Simulation summary

SnGeSSe, sheet, +1% uniaxial strain along a shortest lattice vector | WC | ionisation energy 4.72 eV
ordered Mg0.25Cd0.75S0.5Se0.5 (Amm2, #38) | HSE06@PBE | theoretical band gap Eg 2.05 eV
Ge2SSe, sheet, -2.4% biaxial strain in its plane | PBE | ionisation energy 4.35 eV
ordered Sn0.5Si0.5O2 (C2221, #20), +1% (001) biaxial strain | MACE-MPA-0 (machine-learned potential) | E_strain 0.409 meV per atom | average in-plane normal stress (+ tensile, − compressive) 0.367 GPa